Calculated properties

Within r2SCAN+rVV10 with HSE06 band edges, S on Cd's site in MgCd3S4 in P-43m (in the growth that favours it most) is found to have a formation energy with Fermi level in mid gap of 2.23 eV. A nitrogen self-interstitial in cation-ordered wurtzite Zn3WN4 (atomic chemical potentials pinned by the products of host decomposition) was studied in r2SCAN with HSE06 band edges (remark: further charges may be stable), where its formation energy with Fermi level in mid gap equals 3.94 eV. Europium incorporated on the mercury sublattice in Cu2HgSiSe2S2 in #42 (growth conditions giving the lowest defect formation energy) was studied in r2SCAN with HSE06 band edges (remark: further charges may be stable), where its formation energy with Fermi level in mid gap equals 0.80 eV. Interstitial hydrogen in Li2Mg2(SO4)3 in #60 (growth conditions giving the lowest defect formation energy) was studied in r2SCAN with HSE06 band edges, where its formation energy with Fermi level in mid gap equals 1.92 eV.